Computed values

G0W0 from r²SCAN + r²SCAN relaxation energies gives Br on C's site in 3C-SiC [F-43m] (remark: not converged with the cell's size; not checked against measurements) a (2+/+) CTL above the VBM of 1.81 eV.
r2SCAN predicts that the (110) antiphase boundary in zinc telluride (ZnTe) [F-43m, cubic] (after a lateral shift from the ideal structure, 2% in-plane biaxial compressive strain, fault spacing 31 Å) (remark: not checked against measurements) has a calculated narrowing of the energy gap E_g of 1.097 eV, a valence-band offset relative to the perfect crystal (positive when the edge is higher) of 0.362 eV and a conduction band minimum relative to that of the pristine bulk of -0.735 eV.
ωB97X-D3(BJ) predicts that gaseous Bi(OMe)3 (name: trimethoxobismuth) has a zero-point energy E_ZP of 3.414 eV.
r²SCAN+rVV10 predicts that rocksalt BaO (stress-free, space group Fm-3m) (remark: not checked against measurements) has an O contribution to the valence band maximum of 0.85, a Ba contribution to the valence band maximum of 0.15 and a proportion of the conduction band edge derived from barium states of 0.97.
PBE0-D3(BJ)/SMD//B3LYP-D4 predicts that the aqueous cleavage of the Sn-O bond of Sn(OH)3-OGa(OH)2(H2O) (a cluster model of an oxide of In, Ga, Zn or Sn, such as IGZO or ITO) by acid hydrolysis with H3O⁺ (3 more waters included explicitly, 1 mol dm⁻³ etchant, proceeds by hydrolysis) (remark: this method missed its lab check; includes the metal's uptake of water; the metal may hold too few waters; forms with a further bridge, which can be much lower, were left out) has a reactant-complex free energy at 25 °C, referenced to the free reactants of -57.7 kJ mol⁻¹, a Gibbs energy of the transition state relative to the separated reactants (Sn-O breaks and H transfer, 25 °C) of -23.7 kJ/mol and a Gibbs free energy of the product complex relative to the separated reactants at 25 °C of -50.8 kJ mol⁻¹.
r²SCAN on r²SCAN+rVV10 geometries gives the reaction Si-F + HF → Si-F + HF of one molecule with one Si-F bond in FSG (SiOF) with 7 at.% F (modeled as Si₃₆F₈O₆₈) (one site selected as typical, initial bond length 1.59 Å, attacked Si linked to 1 F and 3 O, leaving-group F to 1 Si) (remark: the same calculation in r2SCAN+rVV10 missed its lab check on reaction energies; the glass is a bond-switching model; an exchange, so it measures only a rearrangement of the glass) an overall reaction energy from the separated molecule and glass to the reacted glass and gaseous by-product (negative if exothermic) of 0.00 eV.
PBEsol gives P21/c ZrO₂ co-doped with 12.5% Gd on the cation sublattice and 6.25% F on the anion sublattice (fully relaxed, single Zr₂₈Gd₄O₆₀F₄ SQS) a mean static dielectric constant at fixed strain of 19.8, a lowest principal low-frequency permittivity at constant strain, electronic plus ionic of 16.8, an intermediate principal static dielectric constant at constant strain of 20.7 and a highest principal component of the static clamped-strain permittivity of 21.7.
r²SCAN-D4//ωB97X-D3(BJ) gives the gas-phase dissociative electron attachment e⁻ + MoMeCl5 → MoCl5⁻ + CH3 (remark: not checked against measurements) a thermodynamic threshold energy at 0 K of -3.45 eV.
PBEsol predicts that the Σ31 (7-32)[11-2] symmetric tilt grain boundary in diamond-cubic Si (remark: not checked against measurements; may depend on the cell's size) has a W_sep of 2.36 J/m2.
rev-vdW-DF2 predicts that CHNCH(ads) on CoSi₂(111) with Si termination (remark: this method missed its lab check) has a ΔE_f (vs. CH₄(g), NH₃(g), H₂(g)) of 3.39 eV.
HSE06 gives a substitutional carbon impurity at the oxygen site neighboring a missing oxygen atom in α-aluminium oxide [R-3c, rhombohedral] (most stable geometry for each charge state) (remark: not checked against measurements) a defect relaxation volume for q = 0 of 8.2 Å3, a formation energy sensitivity to equibiaxial tensile strain in the (001) plane for the defect with charge 0, ∂E_form/∂ε of -129 meV/%, a strain derivative of the defect formation energy for uniaxial stress along [100] (tensile strain positive), charge state 0, minimum over defect orientations of -138 meV/% and a rate of change of the formation energy with uniaxial-stress tensile strain along [100], q = 0, highest value over orientations of 27 meV/%.
r²SCAN + Boltzmann transport with a constant relaxation time predicts that CaGa2 [P63/mmc] (r2SCAN structure) (remark: this method missed its lab check on Hall coefficients for a constant mean free path; the mean Hall coefficient's sign depends on the scattering that is assumed) has a 295 K ordinary Hall coeff. (low field, B along a, − for electrons, + for holes) of 56.2 ×10⁻¹⁰ m³/C, an ordinary part of the weak-field Hall coefficient at 295 K for H//c (R_H < 0 if electron-like) of 27.1 ×10⁻¹⁰ m³/C and a directionally averaged low-field Hall coefficient R_0 at T = 295 K of 46.5 ×10⁻¹⁰ m³/C.